Simulation summary

Within r2SCAN+rVV10, a short-circuited ZrN(111)/ZrO2(001)/ZrN(111) capacitor with a polar Pca2_1 film and N-terminated electrodes (8 cation planes thick, rock-salt ZrN strained to fit the film, single domain, polarization counted from cubic fluorite, at the interface that the polarization points toward) (remark: not checked against measurements; the electrode is strained by up to 6.2%; an electrode reconstructed; an interface reacted; the film reconstructed here) is found to have an areal density of Zr(film)–Zr(electrode) contacts of 36.3 per nm², a d_min(film Zr–electrode Zr) of 3.02 Å and an avg. film-to-electrode Zr–Zr contact length of 3.62 Å.